First-principles data

PBEsol run on clean Ru(0001) surface, band of the antisymmetric C-H stretch of CH3 bonded to Pt (6 modes per cell) at the reacting site after the step Pt(MeCp)Me3 → C9H15Pt* + H* (Pt(MeCp)Me3 dissociates at a C-H bond of the ring's methyl), supercell cross-section 1.0 nm² (remark: such values missed their lab check in r2SCAN+rVV10; the product may have lower forms) finished: harmonic band position averaged over modes with intensities as weights = 3050 1/cm
r2SCAN+rVV10 run on α-cristobalite SiO₂(101) with a single-silanol density of 4.9 nm⁻², band of the umbrella of CH3 bonded to Si (3 modes per cell) at the reacting site before the step O-SiMe3* + ZnEt2 → O-ZnEt* + SiMe3Et (earlier: SiMe3(NMe2) binds at O-H and loses NMe2 as HNMe2), supercell cross-section 1.6 nm² (remark: such values missed their lab check in r2SCAN+rVV10) finished: harmonic band position averaged over modes with intensities as weights = 1272 1/cm, harmonic wavenumber after deuteration (H → D) = 1013 1/cm
r2SCAN+rVV10 run on hydroxylated α-Al₂O₃(0001) surface with 15.3 bridging OH groups per nm², band of the O-H stretch of OH bonded to two Al (the lower in wavenumber of 2 such; 3 modes per cell) at the reacting site before the step Ru(dmbd)(CO)3 → Ru(dmbd)(CO)2* + CO (dmbd = 2,3-dimethylbutadiene), supercell cross-section 1.4 nm² (remark: such values missed their lab check in r2SCAN+rVV10) finished: harmonic band position averaged over modes with intensities as weights = 3806 1/cm, ν_anh (Morse estimate) = 3619 1/cm, harmonic wavenumber after deuteration (H → D) = 2769 1/cm
PBEsol run on bare Ir(111), band of the C-C stretch of CH3 bonded to C (2 modes per cell) at the reacting site before the step ZnEt* → Zn* + Et* (earlier: ZnEt2 dissociates at its bond to Et), 1.0 nm² cell (remark: such values missed their lab check in r2SCAN+rVV10) finished: harmonic band position averaged over modes with intensities as weights = 1012 1/cm